Simulation summary

r²SCAN molecular dynamics gives one impact of a neutral 50 eV Ar atom on clean Si0.5Ge0.5(100)-p(2×2) surface with buckled dimers (incident at 55° from the normal, on a line that passes 0.66 Å from Si 3.0 Å below the top and 1.91 Å from Si 1.8 Å below the top, slab at 0 K, depths below the host's highest atom, negative above it) (remark: one trajectory, not a mean) a potential energy change ΔV at 218.3 fs along the trajectory of 25.92 eV and a potential energy change ΔV at 596.3 fs along the trajectory of 16.97 eV. DD-r²SCAN predicts that platinum at a substitutional site neighboring a lithium interstitial in diamond cubic Si (most stable configuration of each charge state) (remark: the spin is unsure) has a relaxation volume of the defect with charge -1, electron chemical potential at the VBM of 4.8 Å³, a charge-state -1 relaxation volume, Fermi level pinned to the conduction band edge of 7.5 Å³, a (dE_f/dε_∥)_min over orientations, (001) biaxial strain, tension positive, q = -1, E_F = E_VBM of -73 meV/%, an upper bound over defect orientations of the formation energy change per unit tensile biaxial strain in the (001) plane, charge -1, Fermi level at VBM of -20 meV/%, a lowest slope of formation energy vs. tensile strain among defect orientations, uniaxial stress along [110], charge -1, Fermi level at the valence band maximum of -76 meV/% and an upper limit over orientations of the formation energy vs. tensile strain slope, uniaxial stress along [110], charge -1, Fermi energy at the valence band edge of 8 meV/%. r²SCAN-D4/SMD//B3LYP-D4 predicts that the aqueous cleavage of the Ge-O bond of GeH(GeH3)2-OH (a cluster model of germanium) by acid hydrolysis with H3O⁺ (3 further explicit waters, etchant at 1 mol/L, associative path) (remark: this method missed its lab check) has a Gibbs free energy of the reactant complex relative to the separated reactants at 25 °C of 16.6 kJ/mol, a ΔG(INT) vs. separated reactants (adduct, 25 °C) of 22.2 kJ/mol and a G(product complex) − G(separated reactants) at 25 °C of 18.1 kJ/mol. DFT-PBEsol gives the band of the Hf-N stretch of NH bonded to Al and Hf (mixed with the Hf-N stretch of NH2 bonded to Hf; one mode per cell) at the reacting site before the step N-H* + N-Hf(NH2)3* → (N)2Hf(NH2)2* + NH3 (earlier: HfCl4 binds at N-H and loses Cl as HCl, then NH3 replaces the grafted group's Cl with NH2, releasing HCl (three times)) on AlN(10-10) passivated with one NH2 group on every outermost Al and one H atom on every outermost N (computational cell 0.9 nm² in area) (remark: another conformer than in r2SCAN+rVV10; less sure, as it couples to atoms that were held) a harmonic frequency of 559 cm-1. RPBE//r²SCAN+rVV10 predicts that the etch step *AlBr + HBr(g) → *AlBr-Br + H (on 1 Br) (HBr splitting its H-Br bond; once the site has reacted with 1 HBr) on clean a-Al2O3 surface (initial-state d(Al–O) = 1.71, 1.79, 1.82 Å, d(Al–Br) = 2.27 Å, 1.11 nm² surface cell) (remark: not checked against measurements; a lower path may exist; one patch of a glass that a learned potential made; other bonds change too; the product isn't quite the equation's) has a backward activation energy E_a,b of 0.73 eV. r²SCAN on HSE06 geometries gives palladium incorporated on the zinc sublattice in wurtzite ZnO (charge +2, spin 1, about C3v symmetry, nucleus: Zn with 4 O at 1.94 to 2.01 Å, 3.37 Å from the atom with the most spin, mean of 6 alike) a zinc-67 nuclear quadrupole coupling constant (NQCC) of 16.6 MHz and an atomic spin population (Voronoi partitioning) of 0.014 electrons. r²SCAN on HSE06 geometries gives Se on O's site in monoclinic HfO2 (P21/c) (charge -1, spin 1/2, on the O site with 3 Hf at a mean 2.08 Å, about C1 symmetry, nucleus: Hf with 6 O at 2.13 to 2.25 Å and 1 Se at 2.47 Å, with the most spin) (remark: hardly checked against measurements for such a metal; the orbital term is left out, and may be large; the isotropic part lacks core polarization) an A_iso(¹⁷⁷Hf) of -26.4 MHz and an axial part (A∥ − A_iso)/2 of the ¹⁷⁷Hf hyperfine tensor of -4.75 MHz. harmonic transition-state theory on RPBE//rev-vdW-DF2 predicts that the formation of HCOO* and H* from HCOOH* on the Rh(211) slab with Cp preadsorbed at a surface density of 1.7 nm⁻² (slab area 1.78 × 10⁻¹⁴ cm² per cell) (remark: the search may have missed a lower arrangement of the layer) has a 200 °C forward rate constant, log10(k/s⁻¹) of 11.0, a 300 °C forward rate constant, log10(k/s⁻¹) of 11.3, a 400 °C forward rate constant, log10(k/s⁻¹) of 11.6 and a log10 of the site-normalized backward rate constant in s⁻¹ at unit coverages, 300 °C of 1.9. PBEsol ΔSCF on r²SCAN geometries gives carbon incorporated on the oxygen sublattice neighboring magnesium incorporated on the zirconium sublattice in m-ZrO2 (charge -2, on the O site with 3 Zr at 2.05 to 2.16 Å, atom: C with 1 O at 1.54 Å and 3 Zr at 2.17 to 2.34 Å, part of the defect) (remark: such values missed their lab check; less sure, as charge may have moved towards the hole) a C 1s XPS chemical shift vs. interstitial C (q = +4) of -9.15 eV. DFT-HSE06 predicts that beryllium incorporated on the silicon sublattice neighboring oxygen incorporated on the carbon sublattice in 4H-SiC (most stable configuration of each charge state) (remark: not checked against measurements) has a V_rel (q = 0) of -2.7 Å³, a biaxial strain coefficient of the formation energy, (001) plane, tensile strain positive, charge state q = 0 of 37 meV/%, a dE_f/dε for uniaxial stress ∥ [100] (ε > 0 in tension, q = 0, min. over orientations) of -9 meV/% and a maximum ∂E_form/∂ε over orientations, uniaxial tension along [100] with lateral relaxation, charge state 0 of 61 meV/%. DFT-r2SCAN predicts that a Ga atom (bonded to 4 O; to 5 O without the defect; 1.65 Å from the defect) at an O vacancy (charge 0; the missing O was bonded to 3 Ga; nearest metals Ga at 1.6 Å, Ga at 1.7 Å, Ga at 2.1 Å, Zn at 2.8 Å and Ga at 3.0 Å) in gallium zinc oxide (amorphous, 5 Ga per 1 Zn) (remark: such values missed their lab check; a learned potential made the glass) has a quadrupole interaction constant C_Q of the ⁷¹Ga nucleus of 22.9 MHz and a η_Q of 0.48. DFT-r2SCAN gives an In atom (bonded to 5 O; 3.75 Å from the defect) at an O vacancy with one H 3.6 Å away (charge -1; as H on metal; the missing O was bonded to 1 In, 2 Ga and 1 Zn; the metals nearest to the vacant site are Ga at 1.3 Å, In at 1.7 Å, Zn at 2.7 Å, Ga at 3.1 Å and Zn at 3.3 Å) in amorphous In-Ga-Zn oxide (In:Ga:Zn = 2:1:3) (remark: not checked against measurements; a learned potential made the glass; metals trap two of the electrons, and in HSE06 such forms are almost never as stable as charge +1; without the cell's charged background, about 0.2 eV higher per unit of positive charge; with the core hole its sign may differ) an initial-state In 1s core-level shift (CLS) from the mean In binding energy in the defect-free film of -0.08 eV and an In 1s BE shift (initial state only, same atom, defective minus pristine) of -0.39 eV. DFT-r2SCAN predicts that a missing indium atom near the interface of In0.5Ga0.5As coherently grown on InP(001) (5.1 Å into the In0.5Ga0.5As from interface 1, at a site bonded to 4 As, Fermi level at the VBM of In0.5Ga0.5As, against tetragonal In) (remark: one site in one model; the defect moves or rebonds away from this site; not checked against measurements) has a formation energy (q = +3) of 3.48 eV, a formation energy (q = +2) of 3.50 eV and a formation energy (q = 0) of 3.60 eV. rev-vdW-DF2//r²SCAN+rVV10 gives NF3 on clean In0.5Ga0.5As(110) (coverage 0.69 per nm², reacted: split into NF2 (on As) and F (on Ga and In), 1 F-N bond opened) (remark: the same calculation in r2SCAN+rVV10 missed its lab check; the alloy is an ordered stand-in; other products may be lower) an E_ads for reactive adsorption from the gas phase (negative if exothermic) of -2.32 eV. RPBE predicts that H segregated at the Σ3 (111)[1-10] symmetric tilt grain boundary in fcc Al (1 solute atom per 0.83 nm²) (remark: the same calculation in r2SCAN missed its lab check) has a segregation energy at the most stable site, relative to an interstitial site in bulk Al (negative = favorable segregation) of -0.03 eV. optB88-vdW//rev-vdW-DF2 gives H loss from adsorbed Ni(CH2CHCH2)2 to give Ni(CH2CHCH2)(CH2CHCH)* and H* on the Al/Ni termination of NiAl(110) after preadsorption of 5.3 C2H5/nm² (slab area 0.94 × 10⁻¹⁴ cm² per cell) (remark: the same calculation in rev-vdW-DF2 missed its lab check on clean surfaces' barriers; the layer has a lower arrangement that the search missed; the layer rearranges into a higher form than its reference, and a lower one may exist) a transition-state energy relative to the adsorbed reactant of 1.79 eV and an E_TS relative to the gas-phase reactant of 1.23 eV. r²SCAN on HSE06 geometries gives zirconium incorporated on the silicon sublattice neighboring a fluorine interstitial in quartz (SiO2) (P3221) (charge 0, spin 1/2, about C1 symmetry, nucleus: Zr with 4 O at 1.91 to 2.16 Å and 1 F at 2.07 Å, part of the defect, 2.16 Å from the atom with the most spin) an atomic spin population (Voronoi partitioning) of -0.009 electrons. r²SCAN on r²SCAN+rVV10 geometries predicts that a free-standing (100) film of 8 cation layers cut from rock salt (Fm-3m) GaN (2×2 cell, with 2 HF taken up on each face per 36 Å² cell) (remark: not checked against measurements) has a ΔE of the parent bulk phase versus wurtzite (P63mc) of 929.5 meV per cation. r²SCAN+rVV10 on rescaled rev-vdW-DF2 geometries gives Mg-doped ferromagnetic Ni(100) (one Ni site substituted, 1.7 Å below the surface) (remark: the same calculation in rev-vdW-DF2 missed its lab check on pure metals) a Mg_Ni defect formation energy (μ_Mg from solid Mg, μ_Ni from ferromagnetic bulk Ni) of 0.10 eV and an E_seg (vs. equivalent site 5.2 Å deep, negative when this site is preferred) of 0.04 eV. r²SCAN on r²SCAN+rVV10 geometries gives a surface Ru atom (bonded to O and 9 Ru, and to 2 C and Cr of the adsorbate; 0.9 Å below the adsorbate-free surface's top heavy atom; one of 3 alike) beside intact adsorbed Cr(CO)6 on 0.25 ML O(hcp)/Ru(0001)-(2×2) (areal coverage of 0.99 per square nanometer) (remark: at best metastable, as a reacted form is lower) a Bader effective charge of ruthenium in the ground state of 0.35 e and a net Bader charge of the core-ionized ruthenium atom, core-hole charge included of 0.03 e. DFT-HSE06 gives interstitial C near the interface of SiO2 on the polar faces of 4H-SiC (model 3) (5.4 Å into the 4H-SiC from interface 2, the C face, (000-1), of 4H-SiC against SiO2, bonded to 1 C + 2 Si at charge +2, bonded to 4 Si at charge -2) (remark: one site in one model; the defect moves or rebonds away from this site; its depth differs with its charge; this method missed its lab check; includes rebonding) a Franck–Condon level for -1 → -2 above the valence band top of 4H-SiC of 3.70 eV, an E(q = -2, geometry of q = -1) − E(q = -2, relaxed geometry) of 0.72 eV, a Franck–Condon level for -2 → -1 above the valence band top of 4H-SiC of 2.24 eV, an E(q = -1, geometry of q = -2) − E(q = -1, relaxed geometry) of 0.74 eV and an offset ΔQ of the potential energy minima in the configuration coordinate diagram, -1/-2 of 9.3 amu^½ Å. PBE0-D3(BJ) on r²SCAN+rVV10 geometries gives the reaction Si-H + CH3OH → Si-OCH3 + H2 of one molecule with one Si-H bond in hydrogenated amorphous silicon carbide (SiC:H) with 42% H (modelled as Si40C44H60) (at one 1.49 Å bond picked as typical, with the attacked Si bonded to 1 H and 3 C, and the leaving H to 1 Si) (remark: the glass is a bond-switching model) a calculated gamma-point energy gap of the simulation cell before exposure to the molecule of 4.47 eV, a calculated reactant-state energy gap of the cell at the Gamma point (molecule alongside) of 4.45 eV, a calculated transition-state band gap at Γ of 4.44 eV and a calculated HOMO–LUMO gap of the product cell at Γ of 4.45 eV. DFT-r2SCAN predicts that the 11 O atoms (those within 4 Å of the defect) at an O vacancy (charge +2; the missing O was bonded to 2 In and 1 Ga; nearest metals Ga at 2.2 Å, In at 2.3 Å, In at 2.4 Å, Zn at 3.0 Å and In at 3.0 Å) in amorphous In-Ga-Zn-O (In:Ga:Zn = 4:1:1) (remark: not checked against measurements; a learned potential made the glass; includes a lasting rearrangement of the glass; without the cell's charged background, about 0.2 eV higher per unit of positive charge) has a mean O 1s ΔBE (initial state, same atoms, defective minus defect-free) of 0.14 eV. LAK on r²SCAN geometries predicts that an O atom (bonded to 3 In; 2.98 Å from the defect) at an O vacancy with one H 2.6 Å away (charge -1; as H on metal; the missing O was bonded to 3 In; the metals nearest to the vacant site are In at 1.7 Å, In at 1.8 Å, In at 2.3 Å, In at 3.1 Å and Ga at 3.4 Å) in amorphous In-Ga-Zn-O (In:Ga:Zn = 2:1:1) (remark: such values missed their lab check; a learned potential made the glass; it may ionize in a larger cell; metals trap two of the electrons, and in HSE06 such forms are almost never as stable as charge +1) has a C_Q (e²qQ/h) of ¹⁷O of 4.16 MHz.